Calculated properties

- reaction Al(N(CH3)2)3* → Al(N(CH3)2)2* + N(CH3)2* on Al-terminated RuAl(100) precovered with 3.1 N(CH3)2 per nm², 1.61 nm² surface supercell: harmonic transition-state theory on RPBE//rev-vdW-DF2 (remark: the layer rearranges into a higher form than its reference, and a lower one may exist; the search may have missed a lower arrangement of the layer; any barrier to entering the layer is left out; may be too fast, as any rise to the separated fragments isn't counted) log10 of the reactive sticking coefficient at 300 °C, neglecting site blocking by the layer -22.5
- thermal ALD of Pt on Pt(111) from Pt(CH2CHCH2)2, then H2, doses: 10 Pa for 2 s then 100 Pa for 10 s, with 5 s purges: a mean-field microkinetic model on r²SCAN+rVV10//rev-vdW-DF2 (worse than guessing on published processes) (remark: this model missed its lab check; the precursor already loosens a ligand as it lands; the model has no sink for the precursor's carbon, so any that stays limits growth; unlimited, CVD-like growth from an endless supply of gas, with solid C favoured) net Pt deposition per ALD cycle at 100 °C 17 atoms/nm², net Pt deposition per ALD cycle at 200 °C 6000 atoms/nm²
- cluster of 5 Zn atoms on the bare NiAl(110) surface, before reaction with the surface: RPBE (remark: the same calculation in r2SCAN+rVV10 missed its lab check; the flat form isn't level) E_upright/heaped − E_flat 0.57 eV
- the aqueous cleavage of the Ga-N bond of Ga(OH)F(H2O)-NHGa(OH)2(H2O) (a cluster model of GaN) by H2O2 (keeping its O-O bond), 3 further explicit waters, etchant at 1 mol/L, a path on which the metal first binds the new group: PBE0-D3(BJ)/SMD//B3LYP-D4 (remark: this method missed its lab check; the metal has fewer neighbors than in many solids, so may react far more easily than its film; the metal may hold too few waters; ωB97M-V's barriers on metals are below measured ones; forms with a further bridge, which can be much lower, were left out) Gibbs free energy barrier at 25 °C (largest rise from the reactants or any preceding minimum) 75.0 kJ mol⁻¹, log10 of the per-bond transition state theory rate in s⁻¹ at 25 °C in 1 M etchant -0.3
- non-crystalline In–Ga–Zn oxide with [In]:[Ga]:[Zn] = 1:4:1, O atom (bonded to 1 In and 2 Ga; 2.94 Å from the defect) at interstitial H (charge +1; as a hydroxyl; nearest metals Ga at 2.5 Å, Ga at 2.5 Å, Ga at 2.8 Å, Ga at 2.8 Å and In at 3.0 Å): HSE06 on r²SCAN geometries (remark: such values missed their lab check; a learned potential made the glass) ¹⁷O C_Q 4.91 MHz
- gas-phase dissociative electron attachment e⁻ + SbCl2(OSiMe3) → SbCl2 + OSiMe3⁻: ωB97M-V//ωB97X-D3(BJ) (remark: not checked against measurements) thermochemical threshold at 0 K 0.94 eV
- H-terminated Si0.5Ge0.5(100)-(2×1) (one H per dimer atom), C atom (in C6H18N3Ti; bonded to 3 H and N; one of 6 alike) of the adsorbed product of the step Si-H* + Ti(NMe2)4 → Si-Ti(NMe2)3* + HNMe2, coverage 0.82 × 10¹⁴ cm⁻²: r²SCAN on r²SCAN+rVV10 geometries (remark: one random arrangement of the alloy; the product may have lower forms) Bader charge on C in the ground state 0.35 e, Bader charge of C with the core hole (hole charge included) -0.77 e, Bader electron gain ΔN of the adsorbate in response to core ionization (overestimates the transferred charge) 0.15, spread of initial-state C 1s binding-energy shifts over like sites (maximum minus minimum) 0.14 eV
- gaseous SbCl3(PH3), name: trichloro(phosphine)antimony: G0W0@ωB97X-D3(BJ)//ωB97X-D3(BJ) (remark: not checked against measurements) IE of occupied level 2, numbered from the top with degenerate levels merged 10.9 eV, IE of occupied level 3, numbered from the top with degenerate levels merged 11.4 eV, IE of occupied level 4, numbered from the top with degenerate levels merged 11.6 eV, IE of occupied level 5, numbered from the top with degenerate levels merged 12.1 eV, IE of occupied level 6, numbered from the top with degenerate levels merged 13.1 eV, IE of occupied level 7, numbered from the top with degenerate levels merged 13.8 eV
- pristine titanium (0001) substrate, Mo atom (in Cl4Mo; bonded to 4 Cl, and to 3 Ti of the surface) of the adsorbed product of the step MoCl5 → MoCl4* + Cl*, coverage 0.84 × 10¹⁴ cm⁻²: RPBE ΔSCF on r²SCAN+rVV10 geometries (remark: not checked against measurements; the product may have lower forms; less sure for a transition metal in a compound) Mo 3d5/2 core-level shift vs. Mo bonded to 6 C in gaseous molybdenum hexacarbonyl (adsorbate-free surface work function added) -3.05 eV
- O-vacancy defect close to the Al2O3-on-InAs(001) interface (InAs termination: In), 3.2 Å into the amorphous Al2O3 from interface 2, the lower cation-terminated (001) face of InAs against Al2O3, at a site bonded to 3 Al: TASK (remark: one site in one model; shallow levels aren't counted; includes a wider rearrangement of the stack; a nearby site is lower; a lower state of another sort isn't counted; a lower structure may be missing) q (E_VBM ≤ EF ≤ E_CBM, InAs) 2 e
- isolated Si adatom on Zn(0001): transition-state theory on r²SCAN+rVV10 (remark: this method missed its lab check on barriers) single-path hopping rate in the most favourable direction at 25 °C 1.4e+10 s⁻¹, single-path hopping rate in the most favourable direction at 100 °C 4.6e+10 s⁻¹, single-path hopping rate in the most favourable direction at 250 °C 1.8e+11 s⁻¹
- hafnium oxide HfO2, recoil event initiated on the oxygen sublattice, monoclinic baddeleyite, a < b < c, β = 99°, PKA site CN = 3 (Hf), N = 192 atoms, T = 0 K, recoil angle ≈ 3° to [100] and 34° to a bonded neighbor's direction, O atom 2.8 Å ahead at impact parameter 1.1 Å: r²SCAN molecular dynamics (remark: this method missed its lab check in oxides; from the kinematics of one head-on collision with a free atom) minimum incident H ion energy to transfer the threshold displacement energy (any surviving defect) 117 eV, minimum incident He ion energy to transfer the threshold displacement energy (any surviving defect) 40.6 eV, minimum incident B ion energy to transfer the threshold displacement energy (any surviving defect) 27.0 eV, minimum incident F ion energy to transfer the threshold displacement energy (any surviving defect) 26.2 eV, minimum incident Ar ion energy to transfer the threshold displacement energy (any surviving defect) 31.8 eV, minimum incident As ion energy to transfer the threshold displacement energy (any surviving defect) 44.8 eV
- Hf(NH3)I2(a) → HfI2(a) + NH3(a), HfN(100), Hf/N termination: RPBE//rev-vdW-DF2 (remark: this method puts whole depositions too far uphill) energy of reaction with all species adsorbed separately -0.03 eV
- noncrystalline SiO2 surface with 4.1 OH per 100 Å², etch step (*O)3SiF + HF(g) + MeOH(g) → (*O)2SiF2 + *OH + CH3OH(g) (HF breaking the Si-O back bond, with MeOH as the proton's relay), at the Si atom initially bonded to one F (1.58 Å) and three O (1.60, 1.61, 1.63 Å), 1.63 Å bond cleaved, 1.45 nm² surface cell: RPBE//r²SCAN+rVV10 (remark: r2SCAN+rVV10 missed its lab check on barriers; one patch of a glass that a learned potential made; one site of one small amorphous model; the reference surface relaxed to a lower form; the surface is metastable, as it has a lower form) barrier height ΔE‡ above the adsorbed pre-reaction complex 0.90 eV, energy of the transition state with respect to the infinitely separated reactants 0.52 eV, backward barrier from the surface-bound products 1.95 eV, effective barrier (largest energy rise from an earlier to a later state along the pathway, including desorption) 0.90 eV
- ordered Hf0.5Zr0.5O2 in Pc, W_Hf–La_Hf center, polar orthorhombic phase, Hf and Zr in alternate (001) planes, charge -1, spin 1, about C1 symmetry, nucleus: Zr with 7 O at 2.01 to 2.34 Å, 3.44 Å from the atom with the most spin: r²SCAN on HSE06 geometries (remark: hardly checked against measurements for such a metal; the isotropic part lacks core polarization; in a test radical the isotropic part was over 25% off the all-electron value) ⁹¹Zr dipolar hyperfine term T (A∥ = a_iso + 2T) -0.39 MHz
- initially bare diamond(100), with symmetric dimers (2×1), after adsorbing 7.9 Cl per nm², reaction Cl(g) → Cl(surface), 1.01 nm² cell: RPBE//r²SCAN+rVV10 (remark: r2SCAN+rVV10 missed its lab check on metals; r2SCAN+rVV10's magnetism here may be an artefact) ΔEr averaged over coverage from 0 to this value -2.81 eV
- wurtzite ZnO(10-10) with a hydroxylated surface: terminal OH 3.0 nm⁻², bridging OH 3.0 nm⁻², H2O 3.0 nm⁻², reaction O-H* + InMe3 → O-InMe2* + CH4 (first ligand exchange), surface cell area 1.34 nm²: rev-vdW-DF2//r²SCAN+rVV10 (remark: r2SCAN+rVV10 missed its lab check on barriers; other bonds change too) ΔE‡ (from the adsorbed state) 0.56 eV, overall reaction barrier, maximum energy rise from any state to a subsequent state, including product desorption 0.56 eV
- bare non-crystalline InGaZnO4, surface Zn atom (bonded to 3 O, and to C of the adsorbate; 1.1 Å below the adsorbate-free surface's top heavy atom; one of 2 alike) beside adsorbed InCp (with a ligand detached from its metal), coverage 0.86 × 10¹⁴ cm⁻²: r²SCAN on r²SCAN+rVV10 geometries (remark: one small patch, and a learned potential made the glass; partly dissociated, with a bond stretched by over 18%) Bader charge on Zn in the ground state 1.25 e, Bader charge of Zn with the core hole (hole charge included) 1.79 e
- Fe in Im-3m, Cl_i, FM, p(HCl) = p(H2) = 1 bar, compound formation neglected: RPBE (remark: not checked against measurements; the small cell strains the interstitial, raising its energy) log10 of the equilibrium concentration of dissolved Cl in atoms per host atom at 100 °C -81.9, log10 of the equilibrium concentration of dissolved Cl in atoms per host atom at 400 °C -47.5, log10 of the equilibrium concentration of dissolved Cl in atoms per host atom at 800 °C -31.5
- corundum (Al2O3), Ga_Al–Ga_Al center, charge +1, spin 1/2, about C1 symmetry, nucleus: Al with 6 O at 1.85 to 1.97 Å, 3.31 Å from the atom with the most spin: DD-PBE0 on HSE06 geometries (remark: the isotropic part lacks core polarization) isotropic component of the aluminum-27 hyperfine interaction -7.21 MHz, ²⁷Al anisotropic hyperfine constant b (A∥ = a + 2b) 0.52 MHz
- pre-reactive complex for the protonolysis reaction BBr3 + (CH3)3CNH2 → BBr2NHC(CH3)3 + HBr in the gas phase, S = 0: ωB97X-D3(BJ) B–Br distance (bond broken in the reaction) 2.01 Å, B-Br MBO (bond broken on reaction) 1.15, H–N distance (bond broken in the reaction) 1.02 Å, H-N MBO (bond broken on reaction) 0.91, separation of the boron and nitrogen atoms between which the reaction forms a bond 1.62 Å, Mayer bond order (MBO) of the B–N bond created during the reaction 0.87
- h-BN in P63/mmc, O on N's site next to a vacancy of B, at the measured lattice, charge 0, C2v symmetry, atom: the defect's O, with 2 B as neighbours: HSE highest local vibrational mode (LVM) frequency with only this atom allowed to move 947 cm-1
- single Al atom adsorbed at the B step edge (triangular microfacet) of Re(0001): transition-state theory on PBEsol with r²SCAN+rVV10's prefactor (remark: the same calculation in r2SCAN+rVV10 missed its lab check on barriers) single-path rate of adatom descent at the step via the hopping mechanism at 25 °C 27000 s⁻¹, single-path rate of adatom descent at the step via the hopping mechanism at 100 °C 1.2e+06 s⁻¹, single-path rate of adatom descent at the step via the hopping mechanism at 250 °C 9.1e+07 s⁻¹, single-path rate of adatom descent at the step via the hopping mechanism at 400 °C 1e+09 s⁻¹
- IrSi in Pnma, Cl migration by the interstitial mechanism, in the fastest direction, along [010], under 1 bar each of HCl and H2, as if the solution stayed dilute and no compound formed: r²SCAN + harmonic transition-state theory (remark: not checked against measurements; the small cell strains the interstitial, raising its energy; the small cell strains the saddle, raising its energy) common logarithm of the permeability coefficient in atoms per metre per second at 100 °C -76.1, common logarithm of the permeability coefficient in atoms per metre per second at 400 °C -34.7, common logarithm of the permeability coefficient in atoms per metre per second at 800 °C -15.5